DFT results

* clean (111) surface of platinum, RuO4 adsorbed, in-plane cell area 1.07 nm²: r2SCAN+rVV10 (remark: a structure isn't fully relaxed) closest O···Pt contact, O of the molecule to Pt of the surface 2.02 Å, percentage elongation of the most stretched Ru-O bond of the adsorbate 6 %, net Bader charge of the adsorbed molecule -0.80 e